Computed values

compound & space group & system & method & remark & result \\
\hline
gas-phase metathesis SiH$_2$(CH$_2$CH$_3$)(N(CH$_3$)$_2$) + Zn(C$_2$H$_5$)$_2$ → SiH(CH$_2$CH$_3$)$_2$(N(CH$_3$)$_2$) + ZnH(C$_2$H$_5$) & - & - & ωB97X-D3(BJ) & - & reacting Si-H bond length in reactant 1 1.50 Å; Mayer bond order (MBO) of the reactive Si–H bond in the first reactant 0.94; atomic charge of Si in the first reactant from Hirshfeld population analysis 0.35 e; second reactant's reacting Zn–C bond length 1.96 Å; Mayer bond index for the Zn-C bond that reacts in the second reactant 0.97; zinc partial charge in reactant 2 (Hirshfeld scheme) 0.48 e \\
wurtzite aluminium nitride & P6$_3$mc, No. 186 & Y at the Al position paired with Zn at the Al position, charge 0, spin 1/2, about Cs symmetry, nucleus: Zn with 4 N at 1.97 to 2.07 Å, part of the defect, 2.07 Å from the atom with the most spin & PBEsol on HSE06 geometries & - & quadrupole coupling constant of ⁶⁷Zn 25.0 MHz; atomic spin population (Voronoi partitioning) 0.053 electrons \\
fluorinated monoclinic HfO2(-111), with 18.3 F per nm² & - & reaction Hf(C2H5)3* + F* + C2H6(g) → Hf(C2H5)4* + HF(g) at a top Hf atom (originally bonded to 6 F; already out on the surface, 6.3 Å from its lattice site), in a rebuilt form of the surface, 1.31 nm² cell & rev-vdW-DF2//r²SCAN+rVV10 & not checked against measurements; includes a rearrangement of the surface; the surface has many rebuilt forms, and lower ones may exist; the surface is metastable, as it has a lower form & reaction energy of the ligand's uptake 3.06 eV \\
tetragonal titanium trialuminide (Al$_3$Ti) & I4/mmm, No. 139 & free-standing [100] NW (diameter 1.29 nm), D022 structure, 32 atoms per repeat, as Al24Ti8, 300 K, current along the wire & RPBE on rescaled r²SCAN geometries & not checked against measurements & ballistic quantum conductance at ΔE$_F$ = -0.2 eV 7.09 G₀; ballistic quantum conductance at ΔE$_F$ = -0.1 eV 6.44 G₀; ballistic quantum conductance at ΔE$_F$ = +0.1 eV 5.31 G₀; ballistic quantum conductance at ΔE$_F$ = +0.2 eV 4.79 G₀ \\
bare θ-TaN(0001), ending in Ta & - & ordered monolayer of the phosphonic acid C10H6F17O3P (R-PO(OH)2 → RPO3H* + ½ H2, R = 1H,1H,2H,2H-perfluorodecyl) & optB88-vdW on rev-vdW-DF2 geometries & not checked against measurements; the uncoated surface has a lower, rebuilt form; a small difference, which magnifies errors; at one density or more, a head's P has sunk onto the metal, so it's no plain phosphonate; at one density or more, a packing that reacted further is lower, so the layer may not last; at one density or more, a proton has passed between the heads, so the equation gives their average form & differential reaction energy per molecule from 3.36 to 3.84 molecules/nm² (negative = favorable) -8.7 eV \\
amorphous indium-gallium oxide (1:5 In:Ga) & - & O atom (bonded to 1 In and 2 Ga; 3.86 Å from the defect) at an O vacancy holding two H (charge 0; as two H on metals; the missing O was bonded to 1 In and 2 Ga; nearest metals Ga at 2.0 Å, In at 2.0 Å, Ga at 2.4 Å, Ga at 3.0 Å and Ga at 3.2 Å) & r2SCAN & not checked against measurements; a learned potential made the glass; with the core hole its sign may differ & initial-state O 1s binding energy relative to the average for oxygen in the defect-free film 0.50 eV; initial-state ΔBE(O 1s) vs. the same atom without the defect 0.13 eV \\
Nb_5 on hydroxylated monoclinic HfO$_2$(-111) (2.3 terminal, 2.3 bridging OH per nm²) & - & lowest heaped or upright form & r²SCAN+rVV10 & - & shortest intracluster Nb–Nb distance 2.43 Å; nearest-neighbor distance to a surface O atom 2.15 Å; net Bader charge of the cluster 1.07 e; cluster-projected net spin moment, Hirshfeld scheme 0.5 μB; E$_{adh}$, frozen free-cluster reference (positive = bound) 6.55 eV \\
initially bare Ge(100), with buckled dimers (p(2×2)), then modified (added HF: 0.8 per nm²) & - & recoil ejection of F from the surface, kick along the outward normal to the F atom, which has 1 F-Ge bond to the surface and is outermost, 1.28 nm² cell at 0 K & r2SCAN & Bader's method divides the host's own bonds unreliably & average QTAIM charge of the Ge atoms directly bonded to it before the impulse 0.63 e \\
adsorbed Al(N(CH$_3$)$_2$)Cl on RuAl(110) with mixed Al/Ru termination & - & - & rev-vdW-DF2 & this method missed its lab check & formation energy referenced to solid Al and gas-phase CH$_4$, NH$_3$, HCl and H$_2$ -1.65 eV \\
bare WC(0001), ending in W & - & ordered monolayer of the phosphonic acid C8H19O3P (R-PO(OH)2 → RPO3H* + ½ H2, R = octyl), 3.9 molecules per nm², 2 per cell & rev-vdW-DF2 & this kind of calculation missed its lab check; such tilts were far too large & average tilt of the tails away from the perpendicular to the surface 44.5 deg \\
reaction Ir(CH2CHCHCH2)(Cp)* + O* → Ir(CH2CHCHCH2)* + cyclo[CH(O)CHCHCHCH]* on Ir(211) & - & - & RPBE//rev-vdW-DF2 & the path may rise further; a lower minimum lies just before the saddle; only an estimate, as no saddle converged & activation energy E$_a$ (reference: reactants adsorbed separately) 2.29 eV \\
alpha-quartz SiO2 & P3221 & C on O's site next to interstitial K, charge -1, atom: C with 3 Si at 1.75 to 1.76 Å, part of the defect & r2SCAN & - & C Bader charge q (ground state) -2.73 e \\
a W vacancy near the interface of amorphous Al2O3 on monolayer WSe2 & - & 3.2 Å into the monolayer WSe2 from interface 2, at a site bonded to 6 Se & HSE06+D3(BJ) & one site in one model; one charge is only metastable; includes a wider rearrangement of the stack; the carrier is trapped on other atoms nearby; not converged with the cell's size; a broken-symmetry spin state; this method missed its lab check & vertical -3 → -4 transition level above the valence band maximum of monolayer WSe$_2$ 2.08 eV; Franck-Condon relaxation energy in charge state -4 after the vertical transition from -3 0.13 eV; vertical -4 → -3 transition level above the valence band maximum of monolayer WSe$_2$ 1.76 eV; Franck-Condon relaxation energy in charge state -3 after the vertical transition from -4 0.19 eV; 1D configuration coordinate offset ΔQ, charge states -3/-4 3.2 amu^½ Å \\
protonolysis reaction RhH(CO)$_4$ + CH$_3$C(O)OH → Rh(CH$_3$C(O)O)(CO)$_4$ + H$_2$ in the gas phase & - & - & r²SCAN-D4//ωB97X-D3(BJ) & the same calculation in ωB97M-V missed its lab check on transition metals' reaction enthalpies & enthalpy of reaction at 298 K 44.1 kJ/mol \\
the aqueous reaction S(O)2(OH)(OOH) + SiH2(GeH3)2 → H2SO4 + SiH(OH)(GeH3)2 & - & undissociated molecules at 1 mol/L in pure water, no explicit solvent & LC-ωPBE-D3(BJ)/SMD//B3LYP-D4 & checked against only a few measurements & reaction Gibbs energy Δ$_r$G at 25 °C -427.7 kJ/mol \\
a-In–Ga–Zn–O with cation ratio In:Ga:Zn = 2:3:1 & - & H atom (neighbours Zn at 1.70 Å (which has 3 O), In at 1.91 Å (3 O); nearest O at 2.44 and 2.51 Å) at an O vacancy holding one H (charge -1; as H on metal; the missing O was bonded to 2 In, 1 Ga and 1 Zn; nearest metals In at 1.7 Å, Zn at 2.2 Å, Ga at 2.3 Å, In at 3.1 Å and Ga at 3.4 Å) & HSE06 on r²SCAN geometries & such values missed their lab check, which had only other elements; a learned potential made the glass; it may ionize in a larger cell; metals trap two of the electrons, and in HSE06 such forms are almost never as stable as charge +1; the sign means little, as η is near 1 & quadrupolar coupling C_Q(²H) 0.038 MHz; asymmetry parameter of the nuclear quadrupole interaction 0.96 \\
amorphous In-Ga-Zn oxide (In:Ga:Zn = 3:1:1) & - & O atom (neighbours Zn at 1.98 Å (which has 5 O), Zn at 2.08 Å (6 O), In at 2.14 Å (5 O), In at 2.18 Å (5 O)), defect-free, quenched sample 8, 1 eV broadening, energy scale calibrated to ZnO's measured peak & LAK with a full core hole on r²SCAN geometries & such values missed their lab check; a learned potential made the glass & leading-edge position of the O K-edge XAS at σ$_{abs}$ = 0.25 Mb 531.46 eV; centre of gravity of the oxygen K-edge X-ray absorption spectrum over 528–548 eV 538.46 eV; O K-edge XANES peak energy (peak 1 of 4) 534.1 eV; energy position of oxygen K-edge XANES peak 2 of 4 536.8 eV; E$_{peak}$ (O K-edge absorption, peak 3 of 4) 542.0 eV; energy position of peak 4 of 4 in the O K-edge X-ray absorption near-edge structure 546.2 eV \\
sinoite (disilicon dinitride oxide) & - & Ni at the Si position, charge -1, spin 3/2, about C1 symmetry, nucleus: Si with 1 O at 1.63 Å and 3 N at 1.68 to 1.73 Å, 3.0 Å from the atom with the most spin & HSE06 & the isotropic part lacks core polarization & smallest-magnitude principal value of the ²⁹Si hyperfine tensor 0.62 MHz; intermediate-magnitude principal value of the ²⁹Si hyperfine tensor 1.59 MHz; ²⁹Si HF tensor principal value A$_{ii}$ (largest in magnitude) 2.14 MHz \\
the gas-phase insertion MoCl5 + GeH2 → Mo(GeH2Cl)Cl4 & - & - & r²SCAN-D4//ωB97X-D3(BJ) & the same calculation in ωB97M-V missed its lab check on transition metals' reaction enthalpies; the bond is only partly broken in the product & enthalpy of reaction at 298 K -213.4 kJ/mol \\
amorphous gallium-zinc oxide (1:2 Ga:Zn) & - & O atom (bonded to 2 Ga and 1 Zn; 3.54 Å from the defect) at an O vacancy (charge +2; the missing O was bonded to 4 Zn; nearest metals Zn at 1.9 Å, Zn at 2.1 Å, Zn at 2.4 Å, Zn at 3.0 Å and Zn at 3.3 Å) & HSE06 on r²SCAN geometries & such values missed their lab check; a learned potential made the glass & ¹⁷O NMR quadrupolar coupling parameter C_Q 4.54 MHz \\
interstitial H near the interface of HfSiO4 on Si(001) & - & 0.1 Å into the amorphous HfSiO4 from interface 2, the lower (001) face of Si against HfSiO4, bonded to 2 Si at charge +1, bonded to 1 Si at charge -1 & TASK & one site in one model; a metastable level in HSE06; the same calculation in HSE06 missed its lab check & (+1/0) charge transition level above the Si VBM 0.50 eV; (0/-1) charge transition level above the Si VBM 0.39 eV \\
wz-Al$_{0.67}$Sc$_{0.33}$N alloyed with P at an anion fraction of 4.17% & - & stress-free, one quasi-random Al32Sc16P2N46 cell, uniform polarization reversal through the layered hexagonal structure & r2SCAN & the same calculation in r2SCAN+rVV10 missed its lab check; real films switch at far lower fields & intrinsic coercive field from max. dE/dP along the path, forward switching 27.4 MV/cm; intrinsic coercive field from the maximum slope of the switching path, backward 29.1 MV/cm \\
alpha-Al2O3 & R-3c & Mg on Al's site next to N on O's site, charge +1, spin 1/2, about C1 symmetry, nucleus: O with 1 N at 1.42 Å, 1 Mg at 1.95 Å and 2 Al at 1.97 to 2.15 Å, 1.42 Å from the atom with the most spin & PBEsol on HSE06 geometries & - & ¹⁷O hyperfine coupling (A$_{xx}$ + A$_{yy}$ + A$_{zz}$)/3 -3.93 MHz; ¹⁷O anisotropic HFCC A$_{aniso}$ (A∥ = A$_{iso}$ + 2A_aniso) -19.5 MHz; eQV_zz/h at the ¹⁷O nucleus -12.6 MHz; atomic spin population (Voronoi partitioning) 0.104 electrons \\
Ta2N & P-31m & Ge migration by the vacancy mechanism, on Ta's site, paired with a vacancy of Ta, rich limits set by the pure elements or spontaneous vacancies, ignoring other compounds & PBEsol on r²SCAN geometries & the same calculation in r2SCAN missed its lab check; diffusion in real samples may be far faster & activation energy of diffusion with equilibrium vacancies, Ta-rich 5.62 eV; activation energy of diffusion with equilibrium vacancies, N-rich 4.04 eV \\